First-principles data

Fe6In2Sn3Pb in No. 44 | r²SCAN (remark: not the ground state) | magnetic moment 1.1 μB/atom
Ir2Co4Pt in No. 5 | GGA-PBEsol (remark: doubtful: it relaxed to a cell whose proportions differ from the given one's by over 8%) | magnetic moment 0.7 μB/atom
double perovskite Sr2CuWO6 (100), 5.4 Å thick film | GGA-PBEsol | magnetic moment 0.1 μB/atom
Co3Pt5 (110) in No. 123, 7.6 Å thick film | GGA-PBEsol | magnetic moment 1.0 μB/atom